First-principles data

Calculations on the band of the skeletal bend at CH bonded to two C and Rh (the 2nd highest in wavenumber of 3 such; 2 modes per cell) at the reacting site after the step RuCp2 → Ru(C5H5)* + C5H5* on clean Rh(111) (1.0 nm² surface cell) with rev-vdW-DF2 (remark: such values missed their lab check in r2SCAN+rVV10; the product may have lower forms) yield a harmonic band position averaged over modes with intensities as weights of 586 cm-1.